Simulation summary

Crystal  Space group  System  Theory  Calculated band gap [eV]  experiment
Cl4 Cr3 In1 O4  Fmm2, No. 42  free-standing 2D crystal, 1 layer thick  rev-vdW-DF2  1.0  -
Pt3NiSi4  Pmc21  -  GGA-PBEsol  0.0  -
ordered In0.75Ga0.25Te(100) surface  I-42m, No. 121  4.1 Å thin film  GGA-PBEsol  0.5  -
Ag1 Bi1 Cs1 I6 K1  F-43m, No. 216  -  WC  0.6  -
Al4 Ti1  -  (001) thin film, thickness ≈ 10 Å, indexed as {310} in the underlying cubic cell  GGA-PBE  0.0  -
In1 N3 Sc1 Y1(11-20) surface  P3m1, No. 156  5.0 Å thin film  r²SCAN  0.7  -
Cd2 Ni3 Si1 Ti3  Amm2, No. 38  -  LDA  0.0  -
Ba4Zr2HfPbO12  I4/mmm  -  r²SCAN  3.1  -
Co2 Si2 V1 Zr1  Pmn21, No. 31  -  GGA-PBEsol  0.0  -
Si2 Sn1(110) surface  I41/amd, No. 141  8.7 Å thin film  GGA-PBE  0.0  -
LiAg2Ge  -  (110) film, about 9 Å thick, with In for the outermost Ag  LDA  0.0  -
lead dibromide (PbBr2)  P42/mnm, No. 136  (100) facet, 17.6 Å thin film  GGA-PBEsol  2.5  bulk PbBr2 (Pnma): band gap = 4.23 eV (from exciton spectrum)